Sr2CaSe3 (P-3m1, #164) | SCAN | heat of formation -2.31 eV per atom
Sc2Rh4CuPtB2 (I4/mmm, #139) | PBEsol | heat of formation -0.67 eV per atom
Ti3Rh2Pd (P4/mmm, #123) | PBEsol | heat of formation -0.68 eV per atom
BiFeO3 (R-3c, #167) | r2SCAN | heat of formation -1.35 eV per atom
Rh2AgGa3 (P4/mmm, #123) | r2SCAN | heat of formation -0.42 eV per atom
PdSiGe (Pmn2_1, #31) | r2SCAN | heat of formation -0.18 eV per atom
ordered Mg0.5Zn0.5Cu2 (F-43m, #216) | PBEsol | heat of formation -0.07 eV per atom
CaY2O4 (Cmcm, #63) | r2SCAN+D3(BJ) | heat of formation -3.68 eV per atom
RbCdP (P4/nmm, #129) | PBEsol | heat of formation -0.34 eV per atom
SrNi2As2 (I4/mmm, #139) | AM05 (remark: doubtful: it relaxed to a cell whose proportions differ from the given one's by over 8%) | heat of formation -0.69 eV per atom
BeCdSn2As4 (I-4, #82) | PET-OMat-S+D3(BJ) (machine-learned potential) | heat of formation -0.08 eV per atom
Ca2AuN (R3m, #160) | WC (remark: doubtful: it includes the strain energy of another functional's geometry) | heat of formation -0.80 eV per atom
Ti3Ir2In3 (P-62m) | HSE06 (remark: doubtful: it includes the strain energy of another functional's geometry) | heat of formation -0.65 eV per atom
Zr5AlC2 (P-6m2, #187) | PET-OMAD-S (machine-learned potential) | heat of formation -0.60 eV per atom
Ba2LaTaO6 (R-3, #148) | vdW-DF-C09 (remark: doubtful: it includes the strain energy of another functional's geometry) | heat of formation -3.45 eV per atom
Ga2Al2As3Sb (R3m, #160) | SCAN (remark: doubtful: it includes the strain energy of another functional's geometry) | heat of formation -0.39 eV per atom
Y3Zn2Ga (P-3m1, #164) | PBEsol | heat of formation -0.46 eV per atom
Au2AlGaS4 (I-4, #82) | PBEsol | heat of formation -0.49 eV per atom
Mo4WRu3 (I4/mmm) | r2SCAN | heat of formation 0.25 eV per atom
ZrTaAlC (P6_3mc, #186) | PET-MAD-S 1.6 (machine-learned potential) | heat of formation -0.69 eV per atom
Rb2SeBr4 (I4/mmm) | SevenNet-l3i5 (machine-learned potential) | heat of formation -1.17 eV per atom
LaBiO4 (I41/a) | r2SCAN+D3(BJ) | heat of formation -2.19 eV per atom
Na2HgCl4 (Cmmm, #65) | AM05 (remark: doubtful: it includes the strain energy of another functional's geometry) | heat of formation -1.25 eV per atom
As4Se5 (P2_1/m, #11) | HSE06+D3(BJ) | heat of formation -0.07 eV per atom